When Sc18Sb4N17 (P-3m1) is calculated with r²SCAN+rVV10, the E_f is -1.99 eV per atom.
When GaSnO2 (R-3m) is calculated with r²SCAN, the E_f is -1.52 eV per atom.
When Mn3Ni3Al2 (R3m, #160) (compare: mixture) is calculated with BEEF-vdW, the DFT formation energy E_form (BEEF-vdW) is -0.350 eV per atom, the σ(ΔEf) over the BEEF-vdW ensemble is 0.081 eV per atom, the ensemble uncertainty of the reaction energy for formation from the competing phases is 3 meV atom⁻¹ and the share of ensemble functionals that energetically favor it over the mixture of competing phases is 0.00 %.
We ran r²SCAN on Hf4WC5 (P63/mmc) and found that its bulk modulus B0 is 274 GPa.
When a dilute Cu dopant in CoHfN2 (P3m1, #156) is calculated with r²SCAN, the E_sol(Cu) is 0.64 eV, the enthalpy of solution of Cu at saturation is 0.64 eV, the change in crystal volume on incorporating a single copper impurity is 0.7 Å^3 and the solution enthalpy difference (at saturation minus from the element) is 0.00 eV.
When Ba3Zr2TiO9 (P-3m1, #164) is calculated with HSE, the net magnetization is 0.00 μB/atom.
We ran derived from a search for surface states (r²SCAN) on Ba2As2O7 (C2/c, #15) and found that its surface band gap as a percentage of the bulk gap at the semi-local level is 93 %.
We ran r²SCAN on L12 Ni3Ge(111) (Pm-3m, #221) and found that its surface energy σ is 1.81 J/m^2.
We ran r²SCAN on Re5GeB2 (I4/mcm, #140) and found that its E_f is 0.03 eV per atom.
When the (100) surface of Cr2Mo3O12 (Pbcn) is calculated with r²SCAN, the ionization energy is 7.43 eV.
We ran r²SCAN on Ca4TiSnGe4F30 (R-3, #148) and found that its elastic shear modulus is 16 GPa and its Young's modulus E is 32 GPa.
When Ag2Ga2Te3Se (C2, #5) is calculated with derived from a search for surface states (r²SCAN+rVV10) (remark: may differ on a face or cut of like energy), the surface band gap as a percentage of the bulk gap at the semi-local level is 100 %.
We ran r²SCAN+rVV10 on Y4TaN5 (I4, #79) and found that its crystal elongation from the Wulff construction is 1, its flatness of the minimum-surface-energy crystal shape is 1.06, its percentage of total facet area from the dominant form in the equilibrium morphology is 60 %, its average surface energy γ_avg of the Wulff particle is 1.44 J/m^2, its formation energy at a particle size of 5 nm is -1.678 eV per atom and its equilibrium crystal shape (ECS) sphericity Ψ is 0.84.
We ran r²SCAN+U on SrMn2O8 (Fddd) and found that its bulk modulus B0 is 49 GPa.
When PaCuSi (P6_3/mmc, #194) is calculated with r²SCAN, the bulk modulus B0 is 143 GPa.
When Ba3In2Te4 (P-3m1, #164) is calculated with HSE, the calculated band gap is 1.28 eV.
When Rb4AsBr3(10-2) (P2_1, #4) is calculated with r²SCAN+rVV10, the surface energy σ is 0.21 J/m^2.
When Ta2NiOs2Rh(001) (Pmma, #51) (no spin) is calculated with GGA-PBEsol, the surface energy σ is 2.89 J/m^2.
We ran r²SCAN+rVV10 on RaBaAs (R3m, #160) and found that its volume is 54.6 Å³/atom.
We ran r²SCAN on ZrAgZn (P6_3/mmc, #194) and found that its volume is 17.6 Å³/atom.
We ran r²SCAN on LaTi3NbN5 (Pmm2) and found that its elastic shear modulus is 155 GPa and its Young's modulus E is 384 GPa.
When Hf3Si2N6(0001) (R-3m, #166) is calculated with r²SCAN (remark: on (0001), O nearest to Si, H to N, at a higher saddle than the lowest, with the bond at 1.10 Å), the transition-state (TS) energy for H2O splitting at the r2SCAN level is -0.11 eV.
When NiPdTe (P21/m) is calculated with r²SCAN+rVV10, the E_f is -0.18 eV per atom.
When ScVC (C2/m, #12) is calculated with r²SCAN, the net magnetization is 0.00 μB/atom.